| Crystal | Case | Functional | Remark | Gallium-71 quadrupolar coupling C_Q [MHz] |
|---|---|---|---|---|
| amorphous Ga-Zn oxide (Ga:Zn = 5:1) | Ga atom (bonded to 4 O; to 5 O without the defect; 2.18 Å from the defect) at an O vacancy (charge +2; the missing O was bonded to 3 Ga; nearest metals Ga at 2.2 Å, Ga at 2.5 Å, Ga at 2.6 Å, Ga at 3.1 Å and Zn at 3.1 Å) | HSE06 on r2SCAN geometries | such values missed their lab check; a learned potential made the glass | -31.1 |